When Ti at the vanadium position in BVS4 [I-4, #82] (on 1 of 5 sublattice sites) is calculated with GGA-PBEsol, the substitution energy is -0.17 eV. We ran GGA-PBE on Pb2HfTiO6 [I4/m] and found that its volume is 13.3 Å³/atom.